Computed values

* otherwise H-covered Si(001)-2×1, band of the Si-Si stretch of SiH3 bonded to Si (mixed with the motion of the slab's own bonds; one mode per cell) at the reacting site after the step Si2H6(g) → SiH3* + SiH3* (at neighbouring atoms of two dimers in one row (bare Si and bare Ge)), 2.4 nm² cell: r2SCAN+rVV10 (remark: not checked against measurements; this method's intensities are noisy on Si and Ge, and weak ones by twofold or more; the product may have lower forms; less sure, as it couples to atoms that were held) IR band intensity per simulation cell (electric field along the surface normal) 0.1 km/mol
* H-passivated Si0.5Ge0.5(100)-2×1 surface with one H atom per dimer atom, band of the umbrella of CH3 bonded to N (mixed with the antisymmetric deformation of CH3 bonded to N; 7 modes per cell) at the reacting site after the step Si-H* + Hf(NMe2)4 → Si-Hf(NMe2)3* + HNMe2, in-plane cell area of 1.2 nm²: DFT-PBEsol (remark: not checked against measurements; one random arrangement of the alloy; the product may have lower forms) IR band intensity per simulation cell (electric field along the surface normal) 7.7 km/mol
* amorphous SiO2 with 4.1 OH/nm², band of the umbrella of CH3 bonded to N (mixed with the antisymmetric deformation of CH3 bonded to N; 4 modes per cell) at the reacting site before the step O-H* + O-Hf(NEtMe)3* → (O)2Hf(NEtMe)2* + HNEtMe (earlier: Hf(NEtMe)4 binds at O-H and loses NEtMe as HNEtMe), in-plane cell area of 1.5 nm²: DFT-PBEsol (remark: not checked against measurements; one small patch, and a learned potential made the glass; rough, from few k-points) infrared band strength per cell, summed over the two in-plane axes 14 km/mol
* hydroxylated monoclinic HfO2(-111) with terminal and bridging OH densities of 2.3 and 2.3 nm⁻² respectively, band of the Hf-Cl stretch of Cl bonded to Hf (mixed with the skeletal bend at Hf bonded to three Cl and three O; skeletal bend at Hf bonded to Cl and six O; one mode per cell) at the reacting site before the step O-H* + O-HfCl3* → (O)2HfCl2* + HCl (earlier: HfCl4 binds at O-H and loses Cl as HCl), in-plane cell area of 1.3 nm²: r2SCAN+rVV10 (remark: not checked against measurements; less sure, as it couples to atoms that were held) IR band intensity per simulation cell (electric field along the surface normal) 19 km/mol
* Ge(001)-(2×1):H surface (termination intact outside the sites involved), band of the bend of GeH bonded to two Ge (the lower in wavenumber of 2 such; one mode per cell) at the reacting site after the step GeH3* → GeH* + H2(g) (at the two atoms of one dimer (Ge-GeH3 and Ge-H)), in-plane cell area of 2.6 nm²: DFT-PBEsol (remark: not checked against measurements; the product may have lower forms; rough, from few k-points) infrared band strength per cell, summed over the two in-plane axes 42 km/mol
* β-Si3N4(0001) surface terminated with 6.0 NH2 and 6.0 NH per nm², band of the rock of CH3 bonded to Si (mixed with the antisymmetric Si-C stretch of CH3 bonded to Si; the 2nd highest in wavenumber of 3 such; 2 modes per cell) at the reacting site after the step N-H* + SiMe3Cl → N-SiMe3* + HCl, in-plane cell area of 1.5 nm²: DFT-PBEsol (remark: not checked against measurements; the product may have lower forms; rough, from few k-points) infrared band strength per cell, summed over the two in-plane axes 71 km/mol
* clean Ru(0001) surface, band of the skeletal bend at N bonded to two C and two Ru (mixed with the rock of CH3 bonded to N; symmetric Ru-N stretch of N bonded to two C and two Ru; the highest in wavenumber of 3 such; one mode per cell) at the reacting site before the step NMe2* + H* → HNMe2 (earlier: HNMe2 dissociates at a bond to H), in-plane cell area of 1.0 nm²: DFT-PBEsol (remark: not checked against measurements) IR band intensity per simulation cell (electric field along the surface normal) 0.4 km/mol
* AlN(0001), with three F for every four top Al atoms, band of the Al-F stretch of F bonded to Al (3 modes per cell), in-plane cell area of 1.0 nm²: rev-vdW-DF2 (remark: not checked against measurements; the slab has an unscreened polarization field) IR band intensity per simulation cell (electric field along the surface normal) 140 km/mol